Density, by material and method

melanothallite (Cu2OCl2): expt.: 4080 kg/m³, or 4.08 g/cm³ | calculated: DFT-r2SCAN 4.03 g/cm³; r²SCAN+rVV10 4.18 g/cm³; r²SCAN+U 4.03 g/cm³
cuspidine (Ca4Si2O7F2): expt.: 2.978 g/cm³ (cuspidine, calculated from X-ray cell) | calculated: DFT-r2SCAN 3 g/cm³
pyrite-type RhTe2: expt.: 8.89 g/cm³ (pyrite, polycrystal, X-ray density from lattice parameter) | calculated: DFT-PBE 8.55 g/cm³; DFT-r2SCAN 8.66 g/cm³; DFT-PBEsol 8.95 g/cm³
Mn3P (I-4): expt.: 6.7 g/cm³; 6.698 g/cm³ (X-ray) | calculated: DFT-r2SCAN 6.2 g/cm³; DFT-PBEsol 7.728 g/cm³
Nb5As3 (Pnma): expt.: 8.46 g/cm³ (Hf5As3 type, X-ray density, X-ray diffraction) | calculated: DFT-r2SCAN 8.38 g/cm³
Pm2O3 (Ia-3): expt.: 6.765 g/cm³ (cubic); 6.85 g/cm³ (C-form (cubic)) | calculated: DFT-r2SCAN 6.68 g/cm³; r²SCAN+rVV10 6.74 g/cm³
HoAl2 (Fd-3m): expt.: 6.095 g/cm³ (X-ray density) | calculated: DFT-PBEsol 6.21 g/cm³; DFT-r2SCAN 6.12 g/cm³
K2Mn(SO4)F3 (Pbcn): expt.: 2.87 g/cm³ (single crystal, X-ray density) | calculated: r²SCAN+U 2.88 g/cm³